Computed values

MoB (molybdenum monoboride) (I41/amd), uniaxial strain ε = -1.5% along [001] by LDA → theoretical band-gap energy 0.0 eV [experiment: unstrained MoB (α, I41/amd): band gap 0 eV (metallic, no gap)]
Cu4Zr2Te5S (Cm), +4.5% biaxial strain in the (001) plane by HSE06 → theoretical band-gap energy 0.9 eV
NbSbO5 (P4/nmm), with the lattice vectors of NbVO5 by MS1 → theoretical band-gap energy 2.8 eV
Ni9YLa2 (R-3m), [0001]–[1-100] shear strain: +1.12% by vdW-DF-C09 → theoretical band-gap energy 0.0 eV
MoMnAs (F-43m) by HISS → theoretical band-gap energy 0.6 eV
Pt2NbSnSe8 (P2/m) by PBEsol → theoretical band-gap energy 0.0 eV
CoPt2W (Cmcm), under 4 GPa pressure by LDA → theoretical band-gap energy 0.0 eV
CuRbF6 (R-3) by r²SCAN (remark: doubtful: two programs disagree under PBEsol) → theoretical band-gap energy 1.3 eV